DFT results

[r2SCAN+rVV10] m-phase Hf₀.₅Zr₀.₅O₂ (P21/c) containing aluminum at 12.5% and molybdenum at 6.25% of all cations, zero pressure, one Hf₁₃Zr₁₃Al₄Mo₂O₆₄ SQS: effective CN of Mo = 5.0, average length of bonds to Mo = 1.895 angstrom, effective CN of O = 3.0, average length of bonds to O = 2.068 angstrom
[r2SCAN+rVV10//rev-vdW-DF2] CH₃C(CH₂)NCHCH adsorbate on a Ni/Si-terminated NiSi(010) slab (bulk axes b < a < c) (remark: the same calculation in rev-vdW-DF2 missed its lab check): E_form (ref. CH₄(g), NH₃(g), H₂(g)) = 4.14 eV
[r2SCAN+rVV10 on r2SCAN geometries] additional iridium atom in the amorphous Ta₂O₅ matrix, q = +3, mean over supercells (remark: not checked against measurements; a learned potential made the glass; may be too low, as a lower state was found): activation barrier for moving 10 Å from the ground-state site = 2.75 eV
[RPBE//rev-vdW-DF2] Ni(CH₃N(CH₃)CH₂CHN(CH₃)CH₃)Cl₂(ads) → NiCl₂(ads) + CH₃N(CH₃)CH₂CHN(CH₃)CH₃(ads) on Ni(111) (remark: the barrier may be far too high, as the path may not begin at the reactant's lowest pose): forward barrier Ea,fwd, referenced to the adsorbed reactant = 1.07 eV
[HSE06 on r2SCAN+rVV10 geometries] Zn+Ti co-substituted rocksalt Al₀.₇₅Sc₀.₂₅N (cation-site fractions: 8.33% Zn, 8.33% Ti), zero pressure, one Al₂₈Sc₁₂Ti₄Zn₄N₄₈ SQS (remark: not checked against measurements): ΔEv relative to wurtzite (anion alignment) = 1.09 eV, LUMO level relative to the wurtzite phase's LUMO, aligned at the anions = -0.51 eV
[HSE06 ΔSCF on r2SCAN geometries] amorphous InGaZnO₄ generated with a cooling rate of 3 K/ps, nearest metal to an H on metal at an O vacancy holding one H (charge -1; with two electrons trapped on metals) (remark: not checked against measurements; a learned potential made the glass; without the cell's charged background, about 0.2 eV higher per unit of positive charge; most sites may ionize in a larger cell; some sites include a lasting rearrangement of the glass; most sites are probably less stable than at charge +1): mean shift in Ga 2p core-electron binding energy (ΔCEBE) across 7 sites where the atom is gallium, measured from that element's average in the defect-free film = -0.20 eV, minimum Ga 2p core-level binding-energy shift over 7 Ga sites (relative to the Ga mean in the defect-free film) = -0.69 eV, highest Ga 2p core-level shift among 7 Ga sites, relative to the mean Ga 2p binding energy of the defect-free film = 0.18 eV
[RPBE] Ru at the Σ11 (113)[1-10] symmetric tilt grain boundary in bcc Mo, 1.01 solute atoms per nm² (remark: the same calculation in r2SCAN missed its lab check): lowest segregation energy E_seg,min with respect to the most stable solute site in bulk Mo (negative if bound) = -1.00 eV
[DD-r2SCAN] monoclinic HfO₂ in P2₁/c, complex of N at an interstitial site and a Ti-for-Hf substitution, μ_tot(q = +3) = 0 μB, μ_tot(q = +2) = 1 μB, q = +3 in a metastable atomic configuration (remark: from an extrapolated curve; such barriers missed their lab check, and real ones can be far lower): classical e⁻ capture barrier (CCD curve crossing, q_initial = +3) = 2.35 eV
[HSE06 on r2SCAN+rVV10 geometries] polar orthorhombic (Pca21) ZrO₂ with Sn on 6.25% of the cation sites, (001) film, -2% biaxial strain, one Zr₃₀Sn₂O₆₄ SQS, lowest-barrier unconstrained switching path found, 32 f.u. (remark: not checked against measurements; the path passes a structure below both polar states): barrier height for polarization switching = 31.2 meV per formula unit
[r2SCAN+rVV10] antipolar orthorhombic (Pbca) HfO2 with Ba on 6.25% of the cation sites and Mo on 6.25% of the cation sites, stress-free, one quasi-random Hf28Ba2Mo2O64 cell: average Bader charge of Ba = 1.54 e, average Bader charge of Hf = 2.72 e, average Bader charge of Mo = 2.85 e, average Bader charge of O = -1.33 e
[HSE06 on r2SCAN geometries] amorphous In-Ga-Zn oxide (In:Ga:Zn = 1:1:2), O atom (bonded to 1 In, 1 Ga and 1 Zn; 3.05 Å from the defect) at an O vacancy holding one H (charge +1; as H on metal; the missing O was bonded to 1 Ga and 3 Zn; nearest metals Zn at 1.8 Å, Zn at 1.8 Å, Zn at 2.2 Å, Ga at 2.7 Å and Zn at 3.3 Å) (remark: such values missed their lab check; a learned potential made the glass): nuclear quadrupole coupling constant C_Q of ¹⁷O = 4.22 MHz
[harmonic transition-state theory on r2SCAN+rVV10//rev-vdW-DF2] CH₃OH(ads) → CH₂OH(ads) + H(ads) on Ir(111) at a CH₂CHCH₂ precoverage of 2.9 nm⁻², supercell area of 1.03 nm² (remark: the same calculation in rev-vdW-DF2 missed its lab check on clean surfaces' barriers): decadic logarithm of the forward rate coefficient in s⁻¹ at 200 °C = 5.0, decadic logarithm of the forward rate coefficient in s⁻¹ at 300 °C = 6.2, decadic logarithm of the forward rate coefficient in s⁻¹ at 400 °C = 7.0, common logarithm of the rate constant of the back reaction in s⁻¹ per site, at 300 °C and unit coverages = 4.5, log10 of the probability of reaction per impinging gas molecule at 300 °C, provided the layer does not block it = -4.4